DFT results

amorphous indium gallium zinc oxide with an atomic ratio of In:Ga:Zn = 2:3:1, Ga atom (bonded to 4 O; 3.50 Å from the defect) at interstitial H (charge +1; as a hydroxyl; nearest metals Ga at 2.4 Å, Ga at 2.5 Å, In at 2.7 Å, Ga at 2.9 Å and Ga at 3.0 Å) by r²SCAN (remark: such values missed their lab check; a learned potential made the glass) => quadrupole coupling C_Q of ⁷¹Ga 8.6 MHz, field-gradient asymmetry η 0.28
amorphous In-Ga-Zn oxide (In:Ga:Zn = 3:2:1), Ga atom (with a share of the trapped electrons; neighbours O at 1.84, 1.93 and 2.01 Å; nearest metal Zn at 2.39 Å; 1.67 Å from the defect) at an O vacancy with one H 3.5 Å away (charge -1; as H on metal; the missing O was bonded to 1 Ga and 3 Zn; the metals nearest to the vacant site are Zn at 1.5 Å, Ga at 1.7 Å, Zn at 2.0 Å, In at 3.3 Å and Ga at 3.5 Å) by r²SCAN (remark: such values missed their lab check; a learned potential made the glass; metals trap two of the electrons, and in HSE06 such forms are almost never as stable as charge +1) => quadrupole coupling C_Q of ⁷¹Ga -29.9 MHz, field-gradient asymmetry η 0.87
amorphous ternary oxide containing indium and gallium in a mole ratio of 1 to 2, Ga atom (bonded to 4 O; 3.36 Å from the defect) at interstitial H (charge -1; as a hydroxyl; nearest metals Ga at 2.4 Å, In at 2.8 Å, Ga at 2.9 Å, Ga at 3.1 Å and Ga at 3.4 Å) by r²SCAN (remark: such values missed their lab check; a learned potential made the glass; metals trap two of the electrons, and in HSE06 such forms are almost never as stable as charge +1) => quadrupole coupling C_Q of ⁷¹Ga -14.8 MHz, field-gradient asymmetry η 0.33
amorphous ternary oxide containing gallium and zinc in a mole ratio of 5 to 1, Ga atom (bonded to 4 O at 1.85 to 1.86 Å), non-defective cell, melt-quench realization 7 by r2SCAN with semicore states (remark: such values missed their lab check; a learned potential made the glass) => quadrupole coupling C_Q of ⁷¹Ga -10.3 MHz
amorphous indium gallium zinc oxide with an atomic ratio of In:Ga:Zn = 1:4:1, Ga atom (with a share of the trapped electrons; neighbours O at 1.86, 1.86 and 1.95 Å; nearest metal In at 2.59 Å; 3.9 Å from the defect) at interstitial H (charge -1; as a hydroxyl; nearest metals Ga at 2.5 Å, Zn at 2.5 Å, Ga at 2.5 Å, Ga at 2.5 Å and Ga at 2.7 Å) by HSE06 on r2SCAN geometries (remark: such values missed their lab check; a learned potential made the glass; metals trap two of the electrons, and in HSE06 such forms are almost never as stable as charge +1; includes a lasting rearrangement of the glass; the sign means little, as η is near 1) => quadrupole coupling C_Q of ⁷¹Ga 26.0 MHz, field-gradient asymmetry η 0.89
Ga2O3 in the amorphous phase, Ga atom (with a share of the trapped electrons; neighbours O at 1.88, 1.95 and 1.97 Å; nearest metal Ga at 2.42 Å; 1.38 Å from the defect) at an O vacancy with one H 2.1 Å away (charge -1; as H on metal; the missing O was bonded to 3 Ga; the metals nearest to the vacant site are Ga at 1.4 Å, Ga at 1.6 Å, Ga at 2.2 Å, Ga at 3.2 Å and Ga at 3.6 Å) by r²SCAN (remark: such values missed their lab check; a learned potential made the glass; metals trap two of the electrons) => quadrupole coupling C_Q of ⁷¹Ga -18.5 MHz, field-gradient asymmetry η 0.78
amorphous ternary oxide containing indium and gallium in a mole ratio of 1 to 5, Ga atom (bonded to 5 O; to 6 O without the defect; 2.33 Å from the defect) at an O vacancy (charge +2; the missing O was bonded to 3 Ga; nearest metals Ga at 2.0 Å, Ga at 2.0 Å, Ga at 2.3 Å, Ga at 2.8 Å and Ga at 3.0 Å) by r²SCAN (remark: such values missed their lab check; a learned potential made the glass) => quadrupole coupling C_Q of ⁷¹Ga -16.3 MHz, field-gradient asymmetry η 0.55
amorphous ternary oxide containing gallium and zinc in a mole ratio of 2 to 1, Ga atom (bonded to 4 O at 1.83 to 1.90 Å) (the 3rd highest in coupling of 3 such), non-defective cell, melt-quench realization 6 by r2SCAN with semicore states (remark: such values missed their lab check; a learned potential made the glass) => quadrupole coupling C_Q of ⁷¹Ga -18.1 MHz
amorphous ternary oxide containing indium and gallium in a mole ratio of 2 to 1, Ga atom (bonded to 5 O; 3.68 Å from the defect) at an O vacancy holding two H (charge 0; as two H on metals; the missing O was bonded to 2 In and 2 Ga; nearest metals Ga at 2.0 Å, Ga at 2.0 Å, In at 2.6 Å, In at 2.6 Å and Ga at 3.5 Å) by LAK on r2SCAN geometries (remark: such values missed their lab check; a learned potential made the glass) => quadrupole coupling C_Q of ⁷¹Ga 26.2 MHz
amorphous ternary oxide containing indium and gallium in a mole ratio of 3 to 1, Ga atom (neighbours O at 1.86, 1.88, 1.90, 2.00 and 2.15 Å; nearest metal Ga at 2.96 Å; 2.19 Å from the defect) at an O vacancy (charge +2; the missing O was bonded to 3 In and 1 Ga; nearest metals In at 2.0 Å, In at 2.0 Å, Ga at 2.2 Å, In at 2.6 Å and Ga at 3.7 Å) by LAK on r2SCAN geometries (remark: such values missed their lab check; a learned potential made the glass; the sign means little, as η is near 1) => quadrupole coupling C_Q of ⁷¹Ga 13.3 MHz, field-gradient asymmetry η 0.97
amorphous indium gallium zinc oxide with an atomic ratio of In:Ga:Zn = 1:3:2, Ga atom (with a share of the trapped electrons; neighbours O at 1.84, 1.85 and 1.90 Å; nearest metal Ga at 2.66 Å; 1.54 Å from the defect) at an O vacancy (charge 0; the missing O was bonded to 2 Ga and 1 Zn; nearest metals Ga at 1.5 Å, Ga at 1.6 Å, Zn at 1.9 Å, Ga at 3.5 Å and Zn at 3.5 Å) by r²SCAN (remark: such values missed their lab check; a learned potential made the glass) => quadrupole coupling C_Q of ⁷¹Ga 8.0 MHz, field-gradient asymmetry η 0.54
amorphous indium gallium zinc oxide with an atomic ratio of In:Ga:Zn = 1:3:6, Ga atom (bonded to 4 O; 3.15 Å from the defect) at an O vacancy with one H 3.7 Å away (charge -1; as H on metal; the missing O was bonded to 1 Ga and 3 Zn; the metals nearest to the vacant site are Ga at 1.3 Å, Ga at 1.7 Å, Zn at 2.3 Å, Zn at 3.3 Å and Zn at 3.4 Å) by HSE06 on r2SCAN geometries (remark: such values missed their lab check; a learned potential made the glass; metals trap two of the electrons, and in HSE06 such forms are almost never as stable as charge +1) => quadrupole coupling C_Q of ⁷¹Ga 16.3 MHz
amorphous ternary oxide containing gallium and zinc in a mole ratio of 1 to 5, Ga atom (bonded to 4 O; 2.37 Å from the defect) at an O vacancy holding one H (charge -1; as H on metal; the missing O was bonded to 1 Ga and 3 Zn; nearest metals Ga at 1.6 Å, Zn at 1.7 Å, Zn at 2.1 Å, Zn at 2.2 Å and Zn at 3.0 Å) by HSE06 on r2SCAN geometries (remark: such values missed their lab check; a learned potential made the glass; it may ionize in a larger cell; metals trap two of the electrons, and in HSE06 such forms are almost never as stable as charge +1) => quadrupole coupling C_Q of ⁷¹Ga 17.5 MHz
amorphous ternary oxide containing gallium and zinc in a mole ratio of 1 to 1, Ga atom (bonded to 4 O; 3.34 Å from the defect) at an O vacancy holding one H (charge +1; as H on metal; the missing O was bonded to 2 Ga and 1 Zn; nearest metals Ga at 1.8 Å, Ga at 1.9 Å, Zn at 2.6 Å, Zn at 2.9 Å and Ga at 3.3 Å) by LAK on r2SCAN geometries (remark: such values missed their lab check; a learned potential made the glass) => quadrupole coupling C_Q of ⁷¹Ga 30.8 MHz
amorphous indium gallium zinc oxide with an atomic ratio of In:Ga:Zn = 1:2:1, Ga atom (bonded to 4 O; 3.70 Å from the defect) at an O vacancy (charge 0; the missing O was bonded to 1 In and 3 Ga; nearest metals Ga at 1.4 Å, In at 2.0 Å, Ga at 2.3 Å, Ga at 2.6 Å and Ga at 3.5 Å) by r²SCAN (remark: such values missed their lab check; a learned potential made the glass) => quadrupole coupling C_Q of ⁷¹Ga 9.6 MHz, field-gradient asymmetry η 0.61
amorphous indium gallium zinc oxide with an atomic ratio of In:Ga:Zn = 2:1:3, Ga atom (bonded to 4 O; 3.99 Å from the defect) at an O vacancy (charge +2; the missing O was bonded to 3 In and 1 Zn; nearest metals Zn at 2.1 Å, In at 2.2 Å, In at 2.4 Å, In at 2.6 Å and In at 3.5 Å) by LAK on r2SCAN geometries (remark: such values missed their lab check; a learned potential made the glass; includes a lasting rearrangement of the glass) => quadrupole coupling C_Q of ⁷¹Ga 27.5 MHz